Computed values

- Co5Pt4 (I4/mmm): DFT-r2SCAN heat of formation -0.11 eV atom⁻¹
- CaPb2O2Br2 (C2/m): optB86b-vdW heat of formation -1.69 eV atom⁻¹
- Cu10Sn3 (P63/m): DFT-PBEsol heat of formation -0.01 eV atom⁻¹
- NaNbO2 (P63/mmc): DFT-r2SCAN heat of formation -2.49 eV atom⁻¹